According to PBEsol (partly with r2SCAN force constants) + T-matrix and Boltzmann transport, a copper atom occupying a boron lattice site in cubic boron monoarsenide (F-43m) (-2 charge state, 1 × 10²⁰ defects per cm³, excluding phonon scattering by free carriers) (remark: the same calculation in r2SCAN missed its lab check on dopants that give free carriers) has a mean defect scattering rate of 1.5 THz phonons of 0.49 ns⁻¹, a mean defect scattering rate of 2 THz phonons of 2.3 ns⁻¹, a mean defect scattering rate of 3 THz phonons of 120 ns⁻¹, a mean defect scattering rate of 4 THz phonons of 90 ns⁻¹, a mean defect scattering rate of 6 THz phonons of 57 ns⁻¹ and a mean defect scattering rate of 8 THz phonons of 38 ns⁻¹.